## K2BaThS4 in P2/m
r2SCAN+rVV10 results
energy separation ΔE to the next valence band: 0.06 eV